crystal, symmetry, case, functional, density of states within about 0.2 eV of the Fermi level [states/eV per atom]
MgScCu2Ga2, P-3m1, -, BEEF-vdW, 0.467
Sr2RuAgN, P4/mmm, -, r²SCAN+SOC, 0.373
ZrTi2Se6, P-3m1, -3.6% uniaxial strain along [1-100], mBEEF, 0.162
SrMgAu2, P4/mmm, -, r²SCAN+SOC, 0.455